Simulation summary

[HSE06-D3(BJ)//r2SCAN+rVV10] Si(100)-2×1 slab with one OH on every dimer atom on one side of the row and one H on every dimer atom on the other, reaction O-H* + InMe3 → O-InMe2* + CH4 (first ligand exchange), computational cell spanning 1.18 nm^2 (remark: not checked against measurements): adsorption energy before reaction (negative if bound) = -0.92 eV, reaction energy (from the separated reactants to the separated products) = -1.74 eV, reaction energy (from the separated reactants to the adsorbed products, before desorption) = -1.93 eV, desorption energy of the gaseous product = 0.18 eV
[ωB97M-V//r2SCAN+rVV10 with a CCSD(T) cluster correction] SiO2(101) surface (α-cristobalite) bearing 4.9 OH/nm² as single silanols, reaction O-H* + SiMe3(NMe2) → O-SiMe2(NMe2)* + CH4 (first ligand exchange), 1.63 nm² simulation cell (remark: not checked against measurements): adsorption energy before reaction (negative if bound) = -0.94 eV, reaction energy (from the separated reactants to the separated products) = -1.90 eV, reaction energy (from the separated reactants to the adsorbed products, before desorption) = -2.02 eV, desorption energy of the gaseous product = 0.12 eV